compound & symmetry & case & method & density of states N(E) averaged over approximately EF ± 0.2 eV [states/eV per atom] \\
\hline
TiMo(010) slab & Pmmn, orthorhombic & 8.9 Å thick & BLYP & 1.186 \\
Ti₃TaW₄ & Cmm2, orthorhombic & - & r2SCAN+SOC & 1.122 \\
Zr₂In(10-10) slab & P6₃/mmc, hexagonal & 8.7 Å thick & r2SCAN+rVV10+SOC & 1.414 \\
Ti2Co2NiSi4 & P-3m1 & (11-20) surface, 3.8 Å film & HSE06 & 0.377 \\